DFT results

ScInMnSe3 (space group Cmcm) | HISS (remark: not the ground state) | magnetic moment 0.83 Bohr magnetons per atom
Cs2RhF4Cl2(100) (space group I4/mmm), film thickness 6.9 Å | r2SCAN+D3(BJ)-ATM | magnetic moment 0.11 Bohr magnetons per atom
CoPdNi (space group C2/m) | r2SCAN-L | magnetic moment 0.95 Bohr magnetons per atom
Co2PtNi3(0001) (space group R-3m), film thickness 12.4 Å | r2SCAN meta-GGA | magnetic moment 1.11 Bohr magnetons per atom
FePd3Cu (space group Cmcm), (100) surface, 3.9 Å film | HSE06 hybrid DFT (remark: doubtful: the cells may be in different spin or electronic states, so their differences needn't come from the stated change) | magnetic moment 0.87 Bohr magnetons per atom
La2Cr4SiGe3C2 (space group I4mm) | r2SCAN meta-GGA | magnetic moment 0.50 Bohr magnetons per atom
Cu2FeSnS4(100) (space group I-42m), film thickness 13.5 Å | GGA-PBEsol (remark: not the ground state) | magnetic moment 0.48 Bohr magnetons per atom
VMoF6(10-10) (space group R-3), film thickness 7.4 Å | HSE06 hybrid DFT | magnetic moment 0.62 Bohr magnetons per atom